DFT results

* tetragonal HfZrSn2O8 (I-4): SevenNet-0 (machine-learned potential) lowest optical phonon at the zone centre (negative if imaginary) -27.19 cm⁻¹
* hexagonal-diamond Ge: DFT-PBEsol lowest optical phonon at the zone centre (negative if imaginary) 41.02 cm⁻¹